Simulation summary

Calculations on a free-standing (111) film of 2 cation layers cut from polar orthorhombic (Pca21) HfO2 (polar axis c, with 4 × (O replaced by 2 F) on each face per 45 Å² cell) with one-shot HSE06 on r²SCAN+rVV10 orbitals and geometries (remark: not checked against measurements; it may have no barrier to the lower form; only metastable; the k-mesh can miss a band edge) yield an electron affinity (from the bulk band edge, polarization's positive face) of 4.34 eV and an electron affinity (from the bulk band edge, polarization's negative face) of 4.76 eV.

With r²SCAN+rVV10, we obtain for a free-standing (-111) film of 5 cation layers cut from monoclinic (P21/c) Hf0.5Zr0.5O2 (Hf and Zr in alternate planes, with 5 H2O taken up on each face per 44 Å² cell) (remark: not checked against measurements; some molecules are loosely bound and turn easily; sensitive to the arrangement of H; the k-mesh can miss a band edge) an electron affinity (from the bulk band edge, face with the lower vacuum level) of 1.39 eV.